H adatom on Mo(110) already carrying 14.3 Si atoms/nm², 1.75 nm² of surface per periodic cell by r2SCAN+rVV10//rev-vdW-DF2 (remark: the same calculation in rev-vdW-DF2 missed its lab check on clean surfaces; the surface itself rearranges; the clean surface's cell may differ in width) => change in adsorption energy relative to the clean surface (positive = weaker binding) 0.34 eV